At the r2SCAN level, orthorhombic Al2ZnSc [Ama2, #40] shows a V_zz(Sc) of 1.63 ×10²¹ V/m², a quadrupole asymmetry parameter for scandium of 0.10, a Sc quadrupolar coupling constant C_Q (absolute value) of 8.69 MHz, a highest nuclear quadrupole resonance frequency of scandium of 1.86 MHz, a V_zz(Zn) of -2.03 ×10²¹ V/m² and a quadrupole asymmetry parameter for zinc of 0.65.
According to r²SCAN+rVV10, triclinic C30H22F10N2O4 [P-1, #2] has a V_zz(N) of -5.90 ×10²¹ V/m², a quadrupole asymmetry parameter for nitrogen of 0.34, a N quadrupolar coupling constant C_Q (absolute value) of 2.92 MHz and a highest nuclear quadrupole resonance frequency of nitrogen of 2.44 MHz.
At the r2SCAN level, monoclinic Ga2MgSr2 [C2/m, #12] shows a V_zz(Mg) of 0.25 ×10²¹ V/m², a quadrupole asymmetry parameter for magnesium of 0.79, a Mg quadrupolar coupling constant C_Q (absolute value) of 1.22 MHz and a highest nuclear quadrupole resonance frequency of magnesium of 0.335 MHz.
At the r²SCAN+U level, layered LiFeSO5H shows a V_zz(Li) of -0.079 ×10²¹ V/m², a quadrupole asymmetry parameter for lithium of 0.64, a Li quadrupolar coupling constant C_Q (absolute value) of 0.076 MHz, a highest nuclear quadrupole resonance frequency of lithium of 0.041 MHz, a V_zz(Fe) of 15.1 ×10²¹ V/m² and a quadrupole asymmetry parameter for iron of 0.51.
At the r2SCAN level, tetragonal AgCe2LiO2Te2 [P-4m2, #115] shows a V_zz(Li) of -0.032 ×10²¹ V/m², a quadrupole asymmetry parameter for lithium of 0.00, a Li quadrupolar coupling constant C_Q (absolute value) of 0.031 MHz, a highest nuclear quadrupole resonance frequency of lithium of 0.016 MHz, a V_zz(Ag) of -3.15 ×10²¹ V/m² and a quadrupole asymmetry parameter for silver of 0.00.
At the r2SCAN level, tetragonal Al9Ag4Sr [I4/mcm, #140] shows a V_zz(Sr) of 0.92 ×10²¹ V/m², a quadrupole asymmetry parameter for strontium of 0.00, a Sr quadrupolar coupling constant C_Q (absolute value) of 6.81 MHz, a highest nuclear quadrupole resonance frequency of strontium of 1.14 MHz, a V_zz(Ag) of -3.73 ×10²¹ V/m² and a quadrupole asymmetry parameter for silver of 0.76.
At the r²SCAN+rVV10 level, tetragonal CdNaFrS2 [I-4m2, #119] shows a V_zz(Cd) of 4.33 ×10²¹ V/m², a quadrupole asymmetry parameter for cadmium of 0.00, a V_zz(S) of 8.65 ×10²¹ V/m², a quadrupole asymmetry parameter for sulfur of 0.96, a S quadrupolar coupling constant C_Q (absolute value) of 14.5 MHz and a highest nuclear quadrupole resonance frequency of sulfur of 8.29 MHz.
According to r2SCAN, Zr10Al3Sb3 [P-62m] has a V_zz(Al) of 2.11 ×10²¹ V/m², a quadrupole asymmetry parameter for aluminum of 0.75, an Al quadrupolar coupling constant C_Q (absolute value) of 7.46 MHz, a highest nuclear quadrupole resonance frequency of aluminum of 2.06 MHz, a V_zz(Sb) of 10.5 ×10²¹ V/m² and a quadrupole asymmetry parameter for antimony of 0.93.
According to r2SCAN, Au5In4Sn [I4/m] has a V_zz(In) of -1.59 ×10²¹ V/m², a quadrupole asymmetry parameter for indium of 0.60, an In quadrupolar coupling constant C_Q (absolute value) of 29.7 MHz and a highest nuclear quadrupole resonance frequency of indium of 4.80 MHz.
According to r2SCAN, Ti4VSiSb2 [I4/mcm] has a V_zz(Ti) of 1.12 ×10²¹ V/m², a quadrupole asymmetry parameter for titanium of 0.43, a Ti quadrupolar coupling constant C_Q (absolute value) of 6.71 MHz, a highest nuclear quadrupole resonance frequency of titanium of 1.41 MHz, a V_zz(V) of -3.57 ×10²¹ V/m² and a quadrupole asymmetry parameter for vanadium of 0.01.
At the r2SCAN level, orthorhombic Au2ScSi [Cmcm, #63] shows a V_zz(Sc) of 0.72 ×10²¹ V/m², a quadrupole asymmetry parameter for scandium of 0.61, a Sc quadrupolar coupling constant C_Q (absolute value) of 3.83 MHz, a highest nuclear quadrupole resonance frequency of scandium of 0.789 MHz, a V_zz(Si) of 2.22 ×10²¹ V/m² and a quadrupole asymmetry parameter for silicon of 0.82.
According to r²SCAN+U, orthorhombic Fe2Cs2P3O8F7 [Aea2, #41] has a V_zz(Cs) of -6.08 ×10²¹ V/m², a quadrupole asymmetry parameter for cesium of 0.28, a Cs quadrupolar coupling constant C_Q (absolute value) of 0.504 MHz, a highest nuclear quadrupole resonance frequency of cesium of 0.107 MHz, a V_zz(Fe) of -2.45 ×10²¹ V/m² and a quadrupole asymmetry parameter for iron of 0.74.
According to r²SCAN+rVV10, C22H18Cl2N2Pd [P-1] has a V_zz(N) of -3.97 ×10²¹ V/m², a quadrupole asymmetry parameter for nitrogen of 0.22, a N quadrupolar coupling constant C_Q (absolute value) of 1.96 MHz, a highest nuclear quadrupole resonance frequency of nitrogen of 1.58 MHz, a V_zz(Cl) of 18.8 ×10²¹ V/m² and a quadrupole asymmetry parameter for chlorine of 0.11.
At the r²SCAN+rVV10 level, tetragonal TiTl2BrCl5 [I4mm, #107] shows a V_zz(Tl) of -4.07 ×10²¹ V/m², a quadrupole asymmetry parameter for thallium of 0.06, a V_zz(Ti) of 1.49 ×10²¹ V/m², a quadrupole asymmetry parameter for titanium of 0.00, a Ti quadrupolar coupling constant C_Q (absolute value) of 8.92 MHz and a highest nuclear quadrupole resonance frequency of titanium of 1.91 MHz.
At the r²SCAN+rVV10 level, Ba6Ge2ON [Fm-3m] shows a V_zz(N) of 0.00 ×10²¹ V/m².
According to r²SCAN+U, monoclinic NpFe2Li2O6 [C2/m, #12] has a V_zz(Li) of 0.26 ×10²¹ V/m², a quadrupole asymmetry parameter for lithium of 0.13, a Li quadrupolar coupling constant C_Q (absolute value) of 0.247 MHz, a highest nuclear quadrupole resonance frequency of lithium of 0.124 MHz, a V_zz(Fe) of 16.7 ×10²¹ V/m² and a quadrupole asymmetry parameter for iron of 0.21.